Calculated properties

compound; space group; method; remark; net magnetic moment μ [Bohr magnetons per atom]
Cr2N; P-31m, trigonal; r2SCAN; in its own antiferromagnetic order; 0.00